Simulation summary

BaAu2Bi2 (P21/m) was studied in r²SCAN+rVV10, where its net magnetic moment μ equals 0.00 μB per atom.
Within r2SCAN, cubic CaPtSi (P2_13) is found to have a net magnetic moment μ of 0.00 μB per atom.
Within HSE06, SrGa4O7 (C2/c) is found to have a net magnetic moment μ of 0.00 μB per atom.
Within PBEsol, MAX-phase Cr2AlC is found to have a net magnetic moment μ of 0.00 μB per atom.
Within r2SCAN, cubic Co3Os (Fm-3m) is found to have a net magnetic moment μ of 1.87 μB per atom.
Within r2SCAN, monoclinic CsSbS2 (P2_1/c) is found to have a net magnetic moment μ of 0.00 μB per atom.
Within r²SCAN+rVV10, Cd2Pb2Sb3 (C2/m) is found to have a net magnetic moment μ of 0.00 μB per atom.
Within r²SCAN+rVV10, tetragonal MgMnTe2 (P-4m2) is found to have a net magnetic moment μ of 0.00 μB per atom.
tetragonal Tl2HgSnSe4 (I-42m) was studied in HSE06, where its net magnetic moment μ equals 0.00 μB per atom.
Within r²SCAN+rVV10, CdVO3Cl (Pnma) is found to have a net magnetic moment μ of 0.00 μB per atom.
Within r2SCAN, monoclinic Tc3Ni7 (C2/m) is found to have a net magnetic moment μ of 0.00 μB per atom.
Within r2SCAN, triclinic Na7Sr8Mn8FeH48 (P1) (remark: the magnetic order is undecided) is found to have a net magnetic moment μ of 0.21 μB per atom.
Within HSE06, La2SiO4Se (Pbcm) is found to have a net magnetic moment μ of 0.00 μB per atom.
Within r2SCAN, rhombohedral KTi4S8 (R-3m) (remark: the magnetic order is undecided) is found to have a net magnetic moment μ of 0.04 μB per atom.
Within r2SCAN, Hf7RhPd16Sn8 (Fm-3m) is found to have a net magnetic moment μ of 0.00 μB per atom.
Within r2SCAN, Pd5GeSb (P4/mmm) is found to have a net magnetic moment μ of 0.00 μB per atom.